Task: estimate the TASK on r²SCAN geometries result for InGaZnO4 (R3m) with Pb on 25% of the In sites (3.1×10²¹ cm⁻³) (crystal with Ga and Zn in separate layers, periodic array of neutral dopants, at the undoped r2SCAN lattice, no spin-orbit coupling) (remark: not checked against measurements; its carriers are neither clearly free nor bound).
Answer: theoretical mean energy of the majority-spin impurity band in the gap (above the valence band edge) 1.78 eV, theoretical bottom of the majority-spin impurity band in the gap (above the valence band edge) 1.04 eV, theoretical top of the majority-spin impurity band in the gap (above the valence band edge) 2.03 eV, filling of the majority-spin impurity band in the gap 81 %, share on Pb of the majority-spin impurity band in the gap 37 % and share on Pb's neighbors of the majority-spin impurity band in the gap 54 %

Q: What does HSE06 on r²SCAN geometries give for diamond (space group Fd-3m) doped with 1.56 at.% substitutional aluminum on carbon sites (2.8×10²¹ atoms/cm³) (periodic dopants in the neutral charge state, lattice vectors of the r2SCAN-relaxed undoped host, spin-orbit effects omitted) (remark: not checked against measurements; its carriers are neither clearly free nor bound; the valence band edge is ill-defined)?
A: The theoretical mean energy of the majority-spin impurity band in the gap (above the valence band edge) is 0.12 eV, the theoretical bottom of the majority-spin impurity band in the gap (above the valence band edge) is -0.23 eV, the theoretical top of the majority-spin impurity band in the gap (above the valence band edge) is 0.50 eV, the filling of the majority-spin impurity band in the gap is 97 %, the share on Al of the majority-spin impurity band in the gap is 11 % and the share on Al's neighbors of the majority-spin impurity band in the gap is 29 %.